Calculated properties

GGA-PBEsol gives a (100)-oriented surface of rutile TiO2 (P42/mnm, No. 136) (4.6 Å film) an E_vac − E_CBM of 4.74 eV. In the lab, TiO2 (rutile, P42/mnm) shows an electron affinity of 3.9 eV (approximate). MS2 predicts that SiSn (R3m) has a DOS within ~0.4 eV of EF of 0.110 states/eV per atom. GGA-PBEsol predicts that Si2CGe (R3m) has an a-axis length of 3.374 Å, a length of lattice vector c of 18.09 Å, a crystal density of 3.933 g/cm³, an average nearest-neighbor distance of 2.032 Å and a min. internuclear distance of 1.909 Å. GFN1-xTB (tight binding) gives GaAlP2 (Pm, No. 6) an atomic volume of 21.9 Å³/atom.